First-principles data

α-cristobalite SiO2 cut along the (101) plane and hydroxylated to 4.9 Q³ Si–OH groups per nm², etch step (*CH2)2(*O)SiF + HF(g) + H2O(g) → (*CH2)2SiF2 + *OH + H2O(g) (HF breaking the Si-O back bond, with H2O as the proton's relay; CH2 in place of two of the site's O neighbours), 1.63 nm² slab model
functional: rev-vdW-DF2//r2SCAN+rVV10
remark: not checked against measurements
co-adsorption energy of both molecules before reaction (negative if bound): -1.32 eV
reaction energy (from the separated reactants to the separated products): 0.03 eV
reaction energy (from the separated reactants to the separated products, at the best site found): -0.12 eV
reaction energy (from the separated reactants to the adsorbed products, before desorption): -0.61 eV